Compound & Space group & System & Method & Remark & Result \\
\hline
MgNiGe & Pnma & (110) top surface, current along [001], single crystal with fully diffuse surfaces & r²SCAN + a Boltzmann size-effect model & not checked against measurements; its bulk resistivity comes from a calculation that missed its lab check & ρ(295 K) of a square wire, w = h = 5 nm 45.4 μΩ cm; ρ(295 K) of a square wire, w = h = 10 nm 31.3 μΩ cm; ρ(295 K) of a square wire, w = h = 20 nm 24.0 μΩ cm \\
Heusler MgNi2In & - & single-crystalline, (001) top surface, I ∥ [110], specularity parameter p = 0 at all surfaces & r²SCAN + a Boltzmann size-effect model & not checked against measurements; its bulk resistivity comes from a calculation that missed its lab check & ρ(295 K) of a square wire, w = h = 5 nm 24.0 μΩ cm; ρ(295 K) of a square wire, w = h = 10 nm 15.2 μΩ cm; ρ(295 K) of a square wire, w = h = 20 nm 10.8 μΩ cm \\
ScGe2 & Cmcm & (010) top surface, current in that plane and perpendicular to [001], single crystal with fully diffuse surfaces & r²SCAN + a Boltzmann size-effect model & not checked against measurements; its bulk resistivity comes from a calculation that missed its lab check & ρ(295 K) of a square wire, w = h = 5 nm 48.5 μΩ cm; ρ(295 K) of a square wire, w = h = 10 nm 33.3 μΩ cm; ρ(295 K) of a square wire, w = h = 20 nm 25.8 μΩ cm \\
L12 TaRh3 & Pm-3m & (110) top surface, current along [001], single crystal with fully diffuse surfaces & r²SCAN + a Boltzmann size-effect model & not checked against measurements; its bulk resistivity comes from a calculation that missed its lab check & ρ(295 K) of a square wire, w = h = 5 nm 27.1 μΩ cm; ρ(295 K) of a square wire, w = h = 10 nm 17.7 μΩ cm; ρ(295 K) of a square wire, w = h = 20 nm 12.8 μΩ cm \\
Li5Ni3N3 & P-62m & (0001) top surface, current along [11-20], single crystal with fully diffuse surfaces & r²SCAN + a Boltzmann size-effect model & not checked against measurements; its bulk resistivity comes from a calculation that missed its lab check & ρ(295 K) of a square wire, w = h = 5 nm 844 μΩ cm; ρ(295 K) of a square wire, w = h = 10 nm 439 μΩ cm; ρ(295 K) of a square wire, w = h = 20 nm 237 μΩ cm \\
Au3 Cd1 & Pm-3m & no grain boundaries, completely diffuse surface scattering, orientation average & r²SCAN + spin-orbit coupling + a Boltzmann size-effect model & not checked against measurements; its bulk resistivity comes from a calculation that missed its lab check & ρ(295 K) of a square wire, w = h = 5 nm 25.4 μΩ cm; ρ(295 K) of a square wire, w = h = 10 nm 16.4 μΩ cm; ρ(295 K) of a square wire, w = h = 20 nm 11.8 μΩ cm; ρ(295 K) of a square wire, w = h = 50 nm 9.18 μΩ cm \\
CrB-type NbB & Cmcm & single-crystalline, (100) top surface, I ∥ [001], specularity parameter p = 0 at all surfaces & r²SCAN + a Boltzmann size-effect model & not checked against measurements; its bulk resistivity comes from a calculation that missed its lab check & ρ(295 K) of a square wire, w = h = 5 nm 33.6 μΩ cm; ρ(295 K) of a square wire, w = h = 10 nm 21.0 μΩ cm; ρ(295 K) of a square wire, w = h = 20 nm 14.5 μΩ cm \\
C54-TiSi2 & - & top surface (110), transport along [1-10], monocrystalline, completely diffuse boundary scattering, a shortest and c longest lattice parameter & r²SCAN + a Boltzmann size-effect model & not checked against measurements; its bulk resistivity comes from a calculation that missed its lab check & ρ(295 K) of a square wire, w = h = 5 nm 30.9 μΩ cm; ρ(295 K) of a square wire, w = h = 10 nm 20.8 μΩ cm; ρ(295 K) of a square wire, w = h = 20 nm 15.7 μΩ cm \\
Ga1 Ni2 Sc1 & Fm-3m & single-crystalline, (111) top surface, I ∥ [10-1], specularity parameter p = 0 at all surfaces & r²SCAN + a Boltzmann size-effect model & not checked against measurements; its bulk resistivity comes from a calculation that missed its lab check & ρ(295 K) of a square wire, w = h = 5 nm 42.5 μΩ cm; ρ(295 K) of a square wire, w = h = 10 nm 31.6 μΩ cm; ρ(295 K) of a square wire, w = h = 20 nm 26.4 μΩ cm \\
Ga2 Li1 Pt1 & Fm-3m & no grain boundaries, completely diffuse surface scattering, orientation average & PBEsol + a Boltzmann size-effect model & not checked against measurements; its bulk resistivity comes from a calculation that missed its lab check & ρ(295 K) of a square wire, w = h = 5 nm 31.1 μΩ cm; ρ(295 K) of a square wire, w = h = 10 nm 20.3 μΩ cm; ρ(295 K) of a square wire, w = h = 20 nm 14.8 μΩ cm; ρ(295 K) of a square wire, w = h = 50 nm 11.6 μΩ cm \\
B2 Co1 W2 & Immm & J ⟂ [100] within the (011) surface plane, single crystal, Fuchs-Sondheimer-type diffuse surfaces with p = 0 & r²SCAN + a Boltzmann size-effect model & not checked against measurements; its bulk resistivity comes from a calculation that missed its lab check & ρ(295 K) of a square wire, w = h = 5 nm 47.6 μΩ cm; ρ(295 K) of a square wire, w = h = 10 nm 34.3 μΩ cm; ρ(295 K) of a square wire, w = h = 20 nm 27.6 μΩ cm \\
γ-MoNi3 & - & top surface (101), transport within that plane at right angles to [010], monocrystalline, completely diffuse boundary scattering, cell chosen with a < b & r²SCAN + a Boltzmann size-effect model & not checked against measurements; its bulk resistivity comes from a calculation that missed its lab check & ρ(295 K) of a square wire, w = h = 5 nm 121 μΩ cm; ρ(295 K) of a square wire, w = h = 10 nm 84.6 μΩ cm; ρ(295 K) of a square wire, w = h = 20 nm 66.8 μΩ cm \\
B1 Ni4 Y1 & P6/mmm & single-crystalline, (10-11) top surface, I ∥ [-12-10], specularity parameter p = 0 at all surfaces & r²SCAN + a Boltzmann size-effect model & not checked against measurements; its bulk resistivity comes from a calculation that missed its lab check & ρ(295 K) of a square wire, w = h = 5 nm 68.2 μΩ cm; ρ(295 K) of a square wire, w = h = 10 nm 48.9 μΩ cm; ρ(295 K) of a square wire, w = h = 20 nm 38.7 μΩ cm \\
Al2 Ti1 & Cmmm & (110) top surface, current along [001], single crystal, fully diffuse surfaces, setting with a < b & r²SCAN + a Boltzmann size-effect model & not checked against measurements; its bulk resistivity comes from a calculation that missed its lab check & ρ(295 K) of a square wire, w = h = 5 nm 66.3 μΩ cm; ρ(295 K) of a square wire, w = h = 10 nm 44.6 μΩ cm; ρ(295 K) of a square wire, w = h = 20 nm 33.2 μΩ cm \\
HfNi2Si2 & I4/mmm & (101) top surface, current along [010], single crystal with fully diffuse surfaces & r²SCAN + a Boltzmann size-effect model & not checked against measurements; its bulk resistivity comes from a calculation that missed its lab check & ρ(295 K) of a square wire, w = h = 5 nm 45.4 μΩ cm; ρ(295 K) of a square wire, w = h = 10 nm 29.9 μΩ cm; ρ(295 K) of a square wire, w = h = 20 nm 22.3 μΩ cm \\
alpha′-Ag3In & Pm-3m & no grain boundaries, completely diffuse surface scattering, orientation average & r²SCAN + spin-orbit coupling + a Boltzmann size-effect model & not checked against measurements; its bulk resistivity comes from a calculation that missed its lab check & ρ(295 K) of a square wire, w = h = 5 nm 24.3 μΩ cm; ρ(295 K) of a square wire, w = h = 10 nm 15.0 μΩ cm; ρ(295 K) of a square wire, w = h = 20 nm 10.3 μΩ cm; ρ(295 K) of a square wire, w = h = 50 nm 7.45 μΩ cm \\